tetragonal BaCrNiAs2 (#119)
functional: PBEsol+DMFT
largest long-lived d-shell local moment in the paramagnetic state: 2.223 Bohr magnetons
largest instantaneous d-shell moment m_inst: 2.942 Bohr magnetons